{"formula": "Ba2MnTeO6", "sg": "Fm-3m, no. 225", "xc": "PBEsol+DMFT at 600 K", "magnetic ions' share of the states at the poorer edge of that gap [%]": 0.0}